DFT results

Sc2Ir5AlB2 in P4/mbm | DFT-r2SCAN | net moment 0.00 μB/atom
CuO in P4/mbm | r²SCAN+U | energy of formation -0.76 eV/atom; vs experimental value: CuO (monoclinic, C2/c): formation enthalpy = -157.3 kJ/mol